First-principles data

Calculations on the gas-phase dissociative ionization e⁻ + GeCl3(NiPr2) → GeCl2(NiPr2)⁺ + Cl + 2 e⁻ with ωB97M-V//ωB97X-D3(BJ) (remark: not checked against measurements) yield a thermochemical threshold energy at 0 K of 10.88 eV.